Computed values

- WCoCuAl (P4mm): DFT-PBEsol transverse speed of sound in a polycrystal 2.893 km/s, elastic Debye temperature 414.7 K
- Cd₂HgSnS₄ (Pmm2), fixed Cd₂HgZnS₄ cell: hybrid DFT (HSE06) mean distance to the nearest neighbour 2.474 Å, mean distance from the Sn site to its 4 nearest neighbours 2.666 Å
- ordered AgI₀.₇₅Br₀.₂₅ (I4̄2m): HISS calculated band gap 2.91 eV
- NiSnSb (R3̄m): SCAN+rVV10 energy of formation -0.12 eV/atom
- Au₃Cu₅ (Cmmm), +2.4% (001) biaxial strain: MACE-MPA-0 (machine-learned potential) energy relative to the unstrained cell 5.145 meV/atom, mean in-plane stress, positive in tension 2.195 GPa
- BaAgZn₂Ga (Imm2), at p = 2 GPa: PET-OMAD-S (machine-learned potential) (remark: without LO-TO splitting) top optical phonon 187 cm-1
- GaSb₃SeTe₅ (Pm): rVV10 energy of formation -0.15 eV/atom
- Ruddlesden-Popper Ba2ZrO4 (I4/mmm), -1.5% biaxial strain in the (001) plane: DFT (r2SCAN) energy relative to the unstrained cell 5.958 meV/atom, mean in-plane stress, positive in tension -3.881 GPa
- HfTaNbC₂ (Imm2), -1% (001) biaxial strain: optB88-vdW density of states within about 0.2 eV of the Fermi level 0.294 states/eV per atom
- CdZn4S3Se2 (R3m): MACE-MPA-0 (machine-learned potential) bulk modulus 59 GPa
- MgScNO (P4/mmm): PET-OMAD-S (machine-learned potential) elastic constant C44 150.1 GPa, Poisson's ratio (Hill average) 0.191, longitudinal speed of sound in a polycrystal 9.691 km/s, transverse speed of sound in a polycrystal 5.989 km/s, elastic Debye temperature 898.9 K
- HfAg2 (P4/nmm): r2SCAN+SOC (remark: doubtful) density of states within about 0.2 eV of the Fermi level 0.338 states/eV per atom